When a complex of a boron substitutional on silicon and a magnesium substitutional on silicon in 4H-carborundum (4H polytype, charge -2, spin 1/2, on the quasi-cubic site of Si and the quasi-cubic site of Si, about C1 symmetry, nucleus: Si with 4 C at 1.87 to 1.90 Å, 1.87 Å from the atom with the most spin) is calculated with HSE06 (remark: the isotropic part lacks core polarization), the isotropic hyperfine constant a(²⁹Si) is 32.6 MHz and the A<sub>dip</sub>(²⁹Si) (A∥ = A<sub>iso</sub> + 2A_dip) is 0.77 MHz. When the reaction Al(CH3O)* → Al* + CH3O* on Al-terminated Al3Ta(110) is calculated with rev-vdW-DF2, the Al–O distance in the transition state, breaking bond is 2.63 Å, the magnitude of the imaginary frequency at the transition state in the rigid-slab approximation is 112 cm-1, the total net Bader charge of the adsorbed species in the TS geometry is -0.67 e and the ZPE difference between transition state and initial state is -0.04 eV. When Fe on Ga's site next to interstitial Li in wurtzite GaN (P63mc) (in its lowest form at each charge) is calculated with DD-r2SCAN (remark: not checked against measurements), the charge-state transition level (1+/0) referenced to the VBM is 2.35 eV, the d(E<sub>T</sub> − E<sub>V</sub>)/dp, +1/0 level is 8 meV/GPa and the pressure coefficient of E<sub>C</sub> − ε(+1/0) is 30 meV/GPa. When a C atom (bonded to 3 H and C; one of 3 alike) of intact adsorbed GaEt3 on TaN(100) (cubic, clean, distorted) (surface coverage 0.65 nm⁻²) is calculated with r2SCAN ΔSCF on r2SCAN+rVV10 geometries (remark: not checked against measurements; the thin slab distorts; the surface is metastable, as it has a lower form; the slab is probably too thin, so it may be 0.4 eV off), the C 1s CLS (reference: C bonded to 3 H and C in gas-phase Et3Ga, work function φ of the adsorbate-free surface added) is -1.54 eV, the initial-state part of the C 1s shift (relative to C bonded to 3 H and C in gaseous GaEt3, after adding the adsorbate-free surface's work function) is 0.48 eV and the final-state (screening) part of the C 1s shift (relative to C bonded to 3 H and C in gaseous GaEt3, after adding the adsorbate-free surface's work function) is -2.02 eV. When a complex of a fluorine substitutional on oxygen and the hydrogen interstitial in α-quartz germanium(IV) oxide (charge +1, spin 1/2, about C1 symmetry, nucleus: O with 2 Ge at 1.75 to 1.76 Å, 1.76 Å from the atom with the most spin) is calculated with HSE06 (remark: this charge is never the stable one), the ¹⁷O Fermi contact term is -41.7 MHz, the anisotropic ¹⁷O hyperfine coupling constant b (A∥ = a + 2b) is -20.0 MHz, the C<sub>Q</sub>(¹⁷O) is -6.74 MHz, the EFG asymmetry parameter η is 0.77, the atomic spin population (Voronoi partitioning) is 0.110 electrons and the spin-up minus spin-down s occupation in the atom's PAW sphere is 0.005 electrons. When an O atom (bonded to 2 In and 1 Ga; 2.92 Å from the defect) at an O vacancy (charge 0; the missing O was bonded to 1 In, 2 Ga and 1 Zn; nearest metals In at 1.6 Å, Ga at 1.7 Å, Ga at 2.3 Å, Zn at 2.8 Å and Ga at 3.4 Å) in a-In–Ga–Zn–O with cation ratio In:Ga:Zn = 2:3:1 is calculated with r2SCAN (remark: not checked against measurements; a learned potential made the glass; with the core hole its sign may differ), the O 1s binding energy shift without final-state effects, relative to the O average in the defect-free film is -0.68 eV and the defect-induced initial-state shift in the O 1s binding energy of the same atom is -0.22 eV. We ran r2SCAN+rVV10 on a free-standing (100) film of 6 cation layers cut from cubic (Fm-3m) ZrO2 (with 1 H2O taken up on each face per 26 Å² cell) (remark: not checked against measurements; the film left that phase as it relaxed, and what it became depends on the search) and found that its average bond length d<sub>avg</sub> of surface O coordinated to 2 metal atoms is 2.01 Å, its average Bader charge of 2-fold coordinated surface O is -1.27 e, its average bond length d<sub>avg</sub> of surface O coordinated to 3 metal atoms is 2.14 Å, its average Bader charge of 3-fold coordinated surface O is -1.35 e, its ⟨d<sub>M</sub>–OH⟩ for surface μ_2-OH is 2.17 Å and its average Bader charge per surface OH group with 2 cation neighbors is -0.68 e. When the reaction MoO2(acac)2* → MoO2(acac)* + acac* on Mo(110) precovered with 14.3 Al per nm² (1.75 nm² cell, acac: acetylacetonate) is calculated with rev-vdW-DF2 (remark: this method missed its lab check on clean surfaces' barriers; the barrier may be too high, as the path starts above the reactants' lowest state; a lower path, on which other bonds change too, may exist; only an estimate, as no saddle converged; further bonds break past the saddle), the forward barrier E<sub>a</sub>,fwd, referenced to the adsorbed reactant is 1.65 eV, the transition-state level on the energy profile, with the gas-phase reactant as zero is -3.44 eV and the difference in gas-referenced transition-state energy between the covered and clean surfaces (covered − clean) is 2.52 eV. When the substitutional Mn-Mn pair on Cu sites in copper dialuminide (I4/mcm, #140) (θ phase, supercell of 96 sites, pair separation 4.84 Å versus 4.79 Å between the ideal lattice sites, 1 common host neighbour, antiferromagnetic alignment) is calculated with r2SCAN, the excess relaxation volume of the pair over the two separated defects combined is 0.0 Å³, the largest displacement among the host lattice atoms is 0.03 Å, the q<sub>Bader</sub>(Mn) is -1.82 e, the d<sub>min</sub>(Mn-Cu) is 2.41 Å and the Mn off-site displacement is 0.02 Å. We ran optB86b-vdW on r2SCAN geometries on Os migration by the vacancy mechanism in RuAl (Pm-3m) (on Al's site, paired with a vacancy of Al, rich limits set by the pure elements or spontaneous vacancies, ignoring other compounds) (remark: the same calculation in r2SCAN missed its lab check; an upper bound; a lower path may be missing; the vacancy wasn't relaxed in its final electronic state; diffusion in real samples may be far faster) and found that its E<sub>a</sub> for diffusion, equilibrium c<sub>v</sub>, Ru-rich is 5.97 eV and its E<sub>a</sub> for diffusion, equilibrium c<sub>v</sub>, Al-rich is 7.23 eV. When interstitial K in amorphous SnO<sub>2</sub> (charge q = +1, E<sub>F</sub> − E<sub>VBM</sub> = E<sub>g</sub>/2, mean of the per-cell minimum-energy sites) is calculated with HSE06 on r2SCAN geometries (remark: not checked against measurements; a learned potential made the glass), the solution energy referenced to the isolated K atom is -3.78 eV. When one impact of a neutral 25 eV Ar atom on initially bare W(110), after adding 14.2 F per nm² (incident along the normal, on a line that passes 1.68 Å from F 1.6 Å above the top and 1.37 Å from F 1.3 Å above the top, slab at 0 K) is calculated with r2SCAN molecular dynamics (remark: not checked against measurements; one trajectory, not a mean), the reflected Ar kinetic energy is 5.25 eV, the retained energy fraction of reflected Ar is 21.0 %, the exit angle of the scattered Ar from the surface normal is 12 deg and the Ar scattering angle on reflection (0 = undeflected) is 168 deg. When boron trapped by the aluminum vacancy in Ti<sub>2</sub>AlN (P6<sub>3</sub>/mmc, #194) (6 Al and 6 Ti around B, counting Al vacancy formation relative to pure Al, B chemical potential set by its α-rhombohedral phase) is calculated with r2SCAN (remark: not checked against measurements), the E<sub>sol</sub> (no ZPE) is 2.31 eV. When Li migration by the vacancy mechanism in ZrB2 (P6/mmm) (on Zr's site, paired with a vacancy of Zr) is calculated with r2SCAN (remark: not checked against measurements; may not be converged with the cell's size; a lower, disordered structure isn't counted), the E<sub>b</sub>(solute–vacancy), with E<sub>b</sub> > 0 for attraction is -0.53 eV. We ran r2SCAN on an O atom (bonded to 2 In, 1 Ga and 1 Zn; to 2 In and 1 Ga without the defect; 3.84 Å from the defect) at interstitial H (charge +1; as a hydroxyl; nearest metals Zn at 2.4 Å, In at 2.5 Å, Zn at 2.5 Å, Ga at 2.6 Å and Zn at 2.7 Å) in a-In–Ga–Zn–O with cation ratio In:Ga:Zn = 3:2:1 (remark: not checked against measurements; a learned potential made the glass; without the cell's charged background, about 0.2 eV higher per unit of positive charge; with the core hole its sign may differ) and found that its O 1s binding energy shift without final-state effects, relative to the O average in the defect-free film is 0.65 eV and its defect-induced initial-state shift in the O 1s binding energy of the same atom is 0.52 eV. We ran r2SCAN+rVV10 on the reaction Si-H + HBr → Si-Br + H2 of one molecule with one Si-H bond in Si<sub>52</sub>N<sub>56</sub>H<sub>16</sub> model of Si-rich a-SiN:H with 13% hydrogen content (at one 1.48 Å bond picked as typical, with the attacked Si bonded to 1 H and 3 N, and the leaving H to 1 Si, in the product) (remark: the glass is a bond-switching model; the molecule splits at another bond first) and found that its Si···Br separation of the attacked centre and the guest molecule's Br is 2.23 Å. When an In atom (bonded to 5 O; 3.24 Å from the defect) at interstitial H (charge +1; as a hydroxyl; nearest metals In at 2.7 Å, In at 2.7 Å, In at 2.7 Å, In at 3.2 Å and In at 3.2 Å) in a-In–Ga–Zn–O with cation ratio In:Ga:Zn = 10:1:1 is calculated with r2SCAN (remark: not checked against measurements; a learned potential made the glass; the structure isn't a minimum in HSE06; without the cell's charged background, about 0.2 eV higher per unit of positive charge; with the core hole its sign may differ), the In 1s binding energy shift without final-state effects, relative to the In average in the defect-free film is -0.04 eV and the defect-induced initial-state shift in the In 1s binding energy of the same atom is 0.13 eV. We ran rev-vdW-DF2 on the dissociation of adsorbed HCOOH into CHOH* and O* on Ru(0001) bearing 2.9 trimethylenemethane per nm² (1.02 nm² cell, tmm: trimethylenemethane) (remark: this method missed its lab check on clean surfaces' barriers; an adsorbed state may be short-lived; the barrier may be too high, as the path starts above the reactants' lowest state) and found that its activation barrier for the back reaction starting from separately adsorbed products is 1.26 eV. When wurtzite GaN co-doped with Li (8.33% of cation sites) and Ti (16.7% of cation sites) (zero external stress, single Ga<sub>36</sub>Ti<sub>8</sub>Li<sub>4</sub>N<sub>48</sub> SQS cell, lowest-lying free (unconstrained) switching path found, 48-f.u. cell) is calculated with PBEsol (remark: not checked against measurements), the ferroelectric switching barrier is 74.4 meV per formula unit. We ran HSE06-D3(BJ)//r2SCAN+rVV10 on the etch step (*Ge)(*GeF)GeF2 + H2O(g) → (*Ge)GeF2(OH) + *GeHF (H2O breaking the Ge-Ge chain bond; once the site has reacted with 1 F2) on Ge(110), with one F on each top Ge atom (1.36 nm² cell) (remark: its k-points omit Γ, so the gap may be too wide) and found that its theoretical initial thin-slab band gap including surface states is 2.37 eV, its highest occupied level of the slab relative to the vacuum level before reaction is -7.92 eV, its lowest unoccupied orbital energy of the initial slab on the absolute vacuum scale is -5.55 eV, its theoretical E<sub>g</sub> of the thin slab at the TS, surface states included is 2.27 eV and its theoretical bandgap of the thin slab with surface states in the adsorbed-product configuration is 2.39 eV. We ran r2SCAN ΔSCF on r2SCAN+rVV10 geometries on a Zn atom (in HOZn; bonded to O, and to 2 O of the surface) of the adsorbed product of the step O-ZnEt* + H2O → O-Zn(OH)* + C2H6 (earlier: ZnEt2 binds at O-H and loses Et as C2H6) on hydroxylated (111) surface of bixbyite-type In<sub>2</sub>O<sub>3</sub> with a bridging OH coverage of 3.4 nm⁻² (surface coverage 0.56 nm⁻²) (remark: not checked against measurements; the product may have lower forms) and found that its Zn 2p3/2 binding-energy shift from the gas-phase ZnEt2 reference (Zn bonded to 2 C) is -1.71 eV, its initial-state part of the Zn 2p3/2 shift (relative to Zn bonded to 2 C in gaseous ZnEt2) is -1.10 eV and its final-state (screening) part of the Zn 2p3/2 shift (relative to Zn bonded to 2 C in gaseous ZnEt2) is -0.61 eV. We ran HSE06 on r2SCAN geometries on an H atom (of a hydroxyl; nearest O at 0.991 and 1.74 Å; its O has In at 2.14 Å (which has 6 O), In at 2.16 Å (5 O)) at interstitial H (charge -1; as a hydroxyl; nearest metals Ga at 2.4 Å, In at 2.4 Å, In at 2.5 Å, In at 2.7 Å and In at 3.5 Å) in amorphous oxide of In and Ga in the atomic ratio 3:1 (remark: such values missed their lab check, which had only other elements; a learned potential made the glass; metals trap two of the electrons, and in HSE06 such forms are almost never as stable as charge +1; includes a lasting rearrangement of the glass) and found that its C_Q (e²qQ/h) of ²H is 0.216 MHz and its EFG asymmetry parameter η is 0.09. We ran ωB97X-D3(BJ) on gaseous Y(NH2)(NMe2)2 (name: amidobis(dimethylamido)yttrium) and found that its Hirshfeld atomic charge of Y is 0.84 e, its Hirshfeld partial charge on the amido ligand is -0.31 e and its Hirshfeld charge on each NMe2 ligand is -0.26 e. When SiHMe3 adsorbed on bare wurtzite ZnO(10-10) (undissociated, 0.75 molecules/nm²) is calculated with r2SCAN+rVV10 (remark: at best metastable, as a reacted form is lower in r2SCAN+rVV10), the shortest interfacial H-Zn bond, adsorbate H to substrate Zn is 1.79 Å, the largest Si-H bond length change upon adsorption is 0.038 Å and the largest Si-C bond length change upon adsorption is -0.014 Å.